| Formula | Symmetry | Case | Method | Remark | Result |
|---|---|---|---|---|---|
| Sc2YN3 | P-3m1 | - | PET-OMAD-S (machine-learned potential) | - | Voigt–Reuss–Hill shear modulus 146.3 GPa; aggregate Young's modulus Y (VRH) 348.1 GPa; second-order elastic constant C$_{11}$ 379.1 GPa; second-order elastic constant C$_{12}$ 94.48 GPa; second-order elastic constant C$_{13}$ 87.12 GPa; second-order elastic constant C$_{33}$ 388.6 GPa |
| IrPtNi$_6$Si$_8$ | Pm | biaxially strained by -1.2% in the (001) plane | PET-OMat-S (machine-learned potential) | - | cell volume per atom 12.8 Å3/atom |
| PtCo2Si6 | Immm | - | PBE | doubtful: it includes the strain energy of another functional's geometry | heat of formation -0.45 eV/atom |
| NiSi$_2$ (nickel disilicide) | I4/mmm | - | PBEsol | - | electronic density of states at the Fermi level N(E$_F$) 0.569 states/eV per atom; Fermi velocity averaged over the Fermi surface 6.314 10⁵ m/s; E − E$_{fluorite}$ 373.2 meV per atom |